DFT results

crystal; space group; system; functional; result
AlSiTe; R3̄m, rhombohedral; V_Te⁰; r2SCAN meta-GGA; change in total supercell magnetisation on introducing a vacancy 0.00 μB
CsLuZnSe₃(010) surface; Cmcm, orthorhombic; -; r2SCAN+rVV10; valence band maximum below the vacuum level 2.8 eV
Fe₄CoAl₂(112̄0) surface; R3̄m, rhombohedral; -; the study of adsorption in BEEF-vdW (on RPBE's structures); BEEF-vdW error estimate for E_ads(O) 0.37 eV
Mg₂Zr; I4/mmm, tetragonal; NSP calculation; r2SCAN meta-GGA; atomic volume 22 Å³ per atom
Lu₂Mn₃Si₅; P4/mnc, tetragonal; -; r2SCAN meta-GGA; "calculated density 7.33 g cm⁻³; E_compound − E_competing phases -15 meV per atom; cohesive energy 4.73 eV per atom; density of states at the Fermi level 0.44 per eV per atom"
HfCoSi; Pnma, orthorhombic; -; r2SCAN meta-GGA; minimum anti-site pair energy 2.56 eV
In₂GeI₈; C2/m, monoclinic; -; HSE06 hybrid DFT; calculated direct gap E_g^dir 2.52 eV
Ag₂CdSnS₄; I4̄2m, tetragonal; -; r2SCAN+rVV10; K_0 61 GPa
alpha-manganese molybdate; -; -; r2SCAN+U; calculated direct gap E_g^dir 2.66 eV
CuGaSnS₄; Imma, orthorhombic; -; HSE06+D3; "calculated direct gap E_g^dir 1.74 eV; calculated fundamental gap including spin–orbit effects 1.58 eV; calculated density 4.85 g cm⁻³; E_compound − E_competing phases 29 meV per atom"
Na₂Rh₁₂Si₇; P6̄, hexagonal; -; r2SCAN meta-GGA; E_f -0.7 eV per atom
AgPS₃; C2/m, monoclinic; -; DD-r2SCANH with spin-orbit coupling; calculated energy band gap 2.6 eV